Calculated properties

We ran DFT (PBEsol) on monoclinic ordered Al0.25In0.25Ga0.5Sb in Cm and found that its InGaSb2–AlGaSb2 mixing energy (Cm endmembers as reference) is 2.064 meV/atom.